First-principles data

crystal; space group; system; experimental value; functional; remark; formation energy per atom [eV atom⁻¹]
ZnSe; -; -; formation enthalpy = -0.85267 eV/atom (298 K); PET-OMAD-S (machine-learned potential); -; -0.67
V2RhCoGe2; No. 31; -; -; SevenNet-l3i5 (machine-learned potential); doubtful: it relaxed to a cell whose proportions differ from the given one's by over 8%; -0.37
CeLaTe6; No. 38; -; -; PBE+D3(BJ); -; -1.05
ReCoB; Pnma; -; -; SevenNet-l3i5 (machine-learned potential); -; -0.30
Bi2Sb2TeSe5; -; isolated sheet; -; revPBE+D3(BJ); doubtful: it includes the strain energy of another functional's geometry; -0.16
LuGaAl2O6; No. 146; -; -; PBEsol; doubtful: it includes the strain energy of another functional's geometry; -2.82
La4N2Se3; No. 58; -; -; PBE; -; -1.84
HfZrTiGeO8; I-4; -; -; MACE-MPA-0 (machine-learned potential); -; -3.06
LaNiBN; No. 129; -; -; PBEsol; -; -1.02
La2Sn; P63/mmc; -; -; PBEsol; doubtful: it includes the strain energy of another functional's geometry; -0.62
YSc2AlN4; No. 160; -; -; MACE-MPA-0 (machine-learned potential); -; -1.62
TiMoSi2; No. 11; -; -; PBEsol; -; -0.58
YScV2Si4S4; No. 107; -; -; SevenNet-0 (machine-learned potential); -; -0.80
SnPtS2Se2; No. 10; isolated sheet, layer number N = 1; -; PET-OMat-S+D3(BJ) (machine-learned potential); -; -0.36
HgSbAsO6; No. 149; -; -; SevenNet-l3i5+D3(BJ) (machine-learned potential); -; -1.14
Cd2Hg5Te7; No. 160; -; -; AM05; doubtful: it includes the strain energy of another functional's geometry; -0.25
Mg2ZnCl6; No. 12; isolated sheet, layer number N = 1; -; PET-OMat-S+D3(BJ) (machine-learned potential); -; -1.83
NbO2; No. 12; -; NbO2 (I): formation enthalpy = -794.96 kJ/mol (single crystal, 298.15 K, oxygen bomb calorimetry); PBEsol; -; -2.64
fluorite CeO2; -; -; formation enthalpy = -1088.7 kJ/mol (298 K); PBE; -; -3.47
ferroelectric NaNO2; -; -; formation enthalpy = -358.65 kJ/mol (298 K); MACE-MPA-0 (machine-learned potential); -; -1.03
In9AlGa2Te3Se9; P31m; -; -; PBE+D3(BJ); -; -0.42
K3RbTa4O12; No. 5; -; -; SevenNet-l3i5 (machine-learned potential); -; -2.65
tetragonal rutile SnO2; -; -; formation enthalpy = -581 kJ/mol (tetragonal, 293 K); PBEsol; -; -1.77
ordered Bi2S0.5Se2.5; No. 6; isolated sheet, layer number N = 1; -; PET-OMat-S+D3(BJ) (machine-learned potential); -; -0.34
Si2CGe; No. 160; -; -; revPBE+D3(BJ); doubtful: it includes the strain energy of another functional's geometry; 0.28
Ti2N2O; No. 9; -; -; r2SCAN; -; -2.13
Hf2TiNb3N6; P3m1; -; -; PET-MAD-S 1.6 (machine-learned potential); -; -1.64
Ag3Zn; No. 221; -; -; PET-OMAD-S (machine-learned potential); -; -0.05
Zn2CdS3; No. 36; -; -; PBEsol; doubtful: it includes the strain energy of another functional's geometry; -0.75
TiVGe2Si2; No. 22; -; -; MACE-MPA-0 (machine-learned potential); -; -0.38
ScHfCo2In; No. 65; -; -; PBEsol; doubtful: it includes the strain energy of another functional's geometry; -0.32
WTiO4; No. 119; -; -; PBE; -; -2.38